Calculated properties

hybrid DFT (HSE06) gives an O vacancy in amorphous In-Ga-Zn oxide (In:Ga:Zn = 5:1:6) (162-atom sample no. 1) (remark: a learned potential made the glass; not checked against measurements; the RPA puts such levels lower in energy) a +2/0 transition level depth below the conduction band edge, from the global-minimum site of each charge state of -0.59 eV.